First-principles data

Compound  Method  Remark  Result
B on Se's site in free-standing monolayer 2H-WSe2  rev-vdW-DF2  not checked against measurements  formation energy when neutral (from α-B and solid Se) 3.27 eV
Pt_S in free-standing monolayer 2H-MoS2  rev-vdW-DF2  not checked against measurements  formation energy when neutral (from fcc Pt and α-S) 3.06 eV
Pt-substitutional Ru in freestanding ML 1T-PtSe2  rev-vdW-DF2  not checked against measurements  formation energy when neutral (from hcp Ru and fcc Pt) 1.38 eV
free-standing GaTe monolayer with an Au adatom  r²SCAN+rVV10  the same atoms are lower as another defect; not checked against measurements  ΔH_f(q = 0) vs fcc Au 2.28 eV
C on N's site in free-standing monolayer h-BN  r²SCAN+rVV10  not checked against measurements  formation energy when neutral (from graphite and N2 gas) 4.47 eV
substitutional C at the N site in a freestanding β-ZrNCl monolayer  rev-vdW-DF2  not checked against measurements  formation energy when neutral (from graphite and N2 gas) 4.22 eV
Al_Mo in free-standing monolayer 2H-MoSe2  hybrid DFT (HSE06)  not checked against measurements  neutral formation energy relative to fcc Al and bcc Mo 2.87 eV
Re_W defect in a free-standing WSi2N4 monolayer  hybrid DFT (HSE06)  depends on the cell's size; a hybrid suits the metal reservoir poorly; not checked against measurements  E^f[D^0] with hcp Re and bcc W as reservoirs 2.62 eV
Co_Mo in free-standing monolayer 2H-MoTe2  rev-vdW-DF2  a lower bound, as the guest's own compounds aren't counted; not checked against measurements  zero-charge defect formation energy, molybdenum-rich growth conditions, bulk hcp Co as reference phase 1.92 eV; zero-charge defect formation energy, tellurium-rich growth conditions, bulk hcp Co as reference phase 1.39 eV
free-standing ML GaSe containing one (O2)_Se center  hybrid DFT (HSE06)  a lower bound, as the guest's own compounds aren't counted; not checked against measurements  neutral defect formation energy (Ga-rich, O from O2 gas) -4.84 eV; neutral defect formation energy (Se-rich, O from O2 gas) -3.42 eV
Se_S defect in a free-standing GaS monolayer  hybrid DFT (HSE06)  not checked against measurements  formation enthalpy of the neutral defect relative to solid Se and α-S 0.16 eV
a vacancy of S in free-standing monolayer WS2 (2H) under 2% biaxial tension  r²SCAN+rVV10  not checked against measurements  formation enthalpy of the neutral defect relative to α-S 3.44 eV; neutral defect formation energy (W-rich) 2.19 eV; neutral defect formation energy (S-rich) 3.44 eV
Cu on Pd's site in free-standing monolayer PdSe2 (pentagonal)  hybrid DFT (HSE06)  a hybrid suits the metal reservoir poorly; a lower bound, as the guest's own compounds aren't counted; not checked against measurements  neutral dopant formation energy in Se-rich conditions with fcc Cu as the dopant reference -0.11 eV; neutral dopant formation energy in Pd-rich conditions with fcc Cu as the dopant reference 1.19 eV
Zr-substitutional Re in freestanding ML 1T-ZrS2  hybrid DFT (HSE06)  a hybrid suits the metal reservoir poorly; a lower bound, as the guest's own compounds aren't counted; not checked against measurements  zero-charge defect formation energy, zirconium-rich growth conditions, bulk hcp Re as reference phase 4.69 eV; zero-charge defect formation energy, sulfur-rich growth conditions, bulk hcp Re as reference phase -0.61 eV
Au_Pd in a penta-PdS2 single layer without substrate  r²SCAN+rVV10  not checked against measurements  formation energy when neutral (from fcc Au and fcc Pd) 1.47 eV
F adatom on free-standing monolayer phosphorene  rev-vdW-DF2  not checked against measurements  formation energy of the neutral defect relative to gas-phase F2 -2.09 eV